Calculated properties

LDA run on tetragonal intermetallic Ti3ReNi2 (P4/mmm) finished: formation energy = -0.43 eV/atom
PBEsol run on CsRhF6 (R-3) finished: formation energy = -1.90 eV/atom
PBEsol run on trigonal intermetallic RuCoNiAl3 (P3m1) finished: formation energy = -0.65 eV/atom
PBEsol run on In2Ga4AlP7 (Imm2) finished: formation energy = -0.36 eV/atom
PBEsol run on monoclinic Sn2Si3Se6 (C2) finished: formation energy = -0.20 eV/atom
PBEsol run on hexagonal MoVS2Se2 (P-6m2) (remark: doubtful: it includes the strain energy of another functional's geometry) finished: formation energy = -0.82 eV/atom
PET-OMat-S (machine-learned potential) run on tetragonal intermetallic Ru2PtAl3 (P4/mmm) finished: formation energy = -0.82 eV/atom
MACE-MPA-0 (machine-learned potential) run on orthorhombic magnesium cadmium copper oxide MgCdCu4O6 (Pmm2) finished: formation energy = -1.09 eV/atom
optPBE-vdW run on rhombohedral BaPtF6 (barium hexafluoroplatinate(IV)) (R-3m) finished: formation energy = -2.58 eV/atom
rMS-RPBEl run on BaSrCu2 (P4/mmm) finished: formation energy = 0.12 eV/atom
OFR2 run on tetragonal intermetallic Ti3RuCu4 (P4/mmm) (remark: doubtful: it includes the strain energy of another functional's geometry) finished: formation energy = -0.28 eV/atom
LDA run on orthorhombic intermetallic TaNb5Cd3Ag (Amm2) (remark: doubtful: it includes the strain energy of another functional's geometry) finished: formation energy = 0.11 eV/atom